Computed values

| Crystal | Symmetry | Functional | Rigidity modulus [GPa] | Elastic modulus (E) [GPa] |
|---|---|---|---|---|
| Cu2Re3N6 | P63/mcm | r2SCAN | 74 | 200 |
| LiNiVO4 | Imma | r²SCAN+U | 72 | 183 |
| Bi2Cd3OF10 | Pm | r²SCAN+rVV10 | 32 | 85 |
| La5RhTe4 | P-42m | r²SCAN+rVV10 | 24 | 64 |
| Hf2GeSi3 | Amm2 | r2SCAN | 94 | 229 |
| Ba3Ca3Au2Si | P-62m | r2SCAN | 8 | 21 |
| NaAlS2 | I-42d | r2SCAN | 14 | 38 |
| KHf2ZrC2O2 | R-3m | r2SCAN | 110 | 268 |
| Fe2SbTe3 | P21 | r2SCAN | 35 | 78 |
| RuSn | P213 | r2SCAN | 82 | 211 |
| Ti4CN3 | Pm-3m | r2SCAN | 211 | 509 |
| Ba2SrZrW2O5N4 | Cc | r²SCAN+rVV10 | 63 | 164 |
| ramsdellite MnO2 | Pnma | r²SCAN+rVV10 | 90 | 226 |
| Sr24B7N23 | P4mm | r2SCAN | 18 | 50 |
| Sc2Hf3B2C4 | Cmcm | r2SCAN | 113 | 283 |
| Y4C4Te | P-1 | r²SCAN+rVV10 | 27 | 69 |
| Be5CN2 | I-4m2 | r2SCAN | 168 | 393 |
| BaSr4Ni | C2/c | r2SCAN | 8 | 20 |
| Li2Mg3BeIn2Te8 | P1 | r²SCAN+rVV10 | 14 | 37 |
| Sr7CrTa4V4O24 | P2/c | r²SCAN+U | 94 | 240 |
| CsPtAu2Ga4 | P4/mmm | r²SCAN+rVV10 | 16 | 41 |
| AcB3O6 | R-3c | r²SCAN+rVV10 | 11.1 | 31.8 |
| Li2HfTe3 | C2/m | r²SCAN+rVV10 | 23 | 57 |
| Ti2Ge | P-62m | r2SCAN | 81 | 204 |
| Mg3CdV4F16 | Cmm2 | r²SCAN+U | 36 | 96 |
| AgCrO4 | Cmcm | r²SCAN+U | 21 | 55 |
| Y2Fe3Si5 | P4/mnc | r2SCAN | 108 | 257 |
| SrCa2SiO5 | R3m | r2SCAN | 46 | 121 |
| Ti3MoGe4Sb4 | C2/m | r2SCAN | 89 | 212 |
| Bi2O2(SO4) | C2/c | r²SCAN+rVV10 | 44 | 116 |
| CuNO3 | R-3c | r2SCAN | 21 | 58 |
| YCuMg3S5 | P3m1 | r2SCAN | 36 | 93 |